1. beta-trisilicon tetranitride (P6$_{3}$/m), P$_\text{Si}$ center: HSE06 hybrid DFT closest phosphorus–nitrogen distance, charge state -5 1.86 angstrom, P off-site displacement, q = -5 2.41 angstrom